{"formula": "pyrochlore Nd₂Hf₂O₇(331) surface", "xc": "r2SCAN meta-GGA", "surface energy per unit area [J/m²]": 1.40}
{"formula": "pyrochlore Lu₂Sn₂O₇(111) surface", "xc": "r2SCAN meta-GGA", "remark": "may be polar", "surface energy per unit area [J/m²]": 1.56}
{"formula": "Ca1 Na1 O4 Sb1(110) surface", "sg": "P4₁22", "xc": "r2SCAN meta-GGA", "surface energy per unit area [J/m²]": 0.90}
{"formula": "Cu1 Lu1 S4 Th1(111) surface", "sg": "P4₁22", "xc": "r2SCAN meta-GGA", "remark": "perhaps lowered by a distortion", "surface energy per unit area [J/m²]": 0.69}
{"formula": "Hf3 N8 Nb4(101̄2) surface", "sg": "P6₃/mmc", "xc": "r2SCAN meta-GGA", "surface energy per unit area [J/m²]": 2.46}
{"formula": "Cd2 Na3 O6 Sb1(101̄) surface", "sg": "C2/m", "xc": "r2SCAN meta-GGA", "surface energy per unit area [J/m²]": 0.77}
{"formula": "Al1 Be4 Co1(110) surface", "sg": "F4̄3m", "case": "non-spin-polarized", "xc": "r2SCAN meta-GGA", "surface energy per unit area [J/m²]": 2.76}
{"formula": "Ag13 Cu4 I15 Te3(111) surface", "sg": "Pmm2", "xc": "r2SCAN+rVV10", "surface energy per unit area [J/m²]": 0.26}
{"formula": "In3 Pt2(011̄2) surface", "sg": "P3m1", "xc": "r2SCAN meta-GGA", "surface energy per unit area [J/m²]": 0.89}
{"formula": "ThTe4", "sg": "I422", "case": "(111) surface", "xc": "r2SCAN+rVV10", "surface energy per unit area [J/m²]": 0.41}
{"formula": "Y1 Zn2(101̄2) surface", "sg": "P6/mmm", "xc": "r2SCAN meta-GGA", "surface energy per unit area [J/m²]": 1.27}
{"formula": "B1 Ni1 Pr1(001) surface", "sg": "P4/nmm", "case": "non-spin-polarized", "xc": "r2SCAN meta-GGA", "surface energy per unit area [J/m²]": 0.65}
{"formula": "Au3 Y1(010) surface", "sg": "Cmcm", "xc": "r2SCAN meta-GGA", "surface energy per unit area [J/m²]": 1.04}
{"formula": "K2 Li2 S5 Zn3(001) surface", "sg": "I4̄", "xc": "r2SCAN meta-GGA", "surface energy per unit area [J/m²]": 0.28}
{"formula": "Ca2(C2)(CN2)", "sg": "C2/m", "case": "(111) surface", "xc": "DFT (PBEsol)", "surface energy per unit area [J/m²]": 0.44}
{"formula": "Al1 Cs1 Te2(211) surface", "sg": "I4̄2d", "xc": "r2SCAN+rVV10", "surface energy per unit area [J/m²]": 0.39}
{"formula": "Mg3 Pb3 Sc2(112̄2) surface", "sg": "P6₃/mcm", "xc": "r2SCAN meta-GGA", "surface energy per unit area [J/m²]": 0.75}
{"formula": "S1 Se2(100) surface", "sg": "C2", "xc": "r2SCAN+rVV10", "surface energy per unit area [J/m²]": 0.18}
{"formula": "Ir2 Pd1 Ru1 Te8(301) surface", "sg": "P2₁/m", "xc": "r2SCAN+rVV10", "surface energy per unit area [J/m²]": 0.73}
{"formula": "C3 Ga2 Ge4 Ti4 V2(001) surface", "sg": "Cmc2₁", "xc": "r2SCAN meta-GGA", "surface energy per unit area [J/m²]": 1.53}
{"formula": "CuHgBeAlTe4", "sg": "P2221", "case": "(010) surface", "xc": "r2SCAN+rVV10", "surface energy per unit area [J/m²]": 0.46}
{"formula": "In6 Se13 Zn4(111) surface", "sg": "I4̄3m", "xc": "r2SCAN meta-GGA", "remark": "perhaps lowered by a distortion", "surface energy per unit area [J/m²]": 0.26}
{"formula": "ordered In₀.₅Ga₀.₅As(120) surface", "sg": "Pmc2₁", "xc": "r2SCAN meta-GGA", "surface energy per unit area [J/m²]": 0.54}
{"formula": "Ba2 O6 Pb1 S1(110) surface", "sg": "Cmc2₁", "xc": "r2SCAN meta-GGA", "surface energy per unit area [J/m²]": 0.36}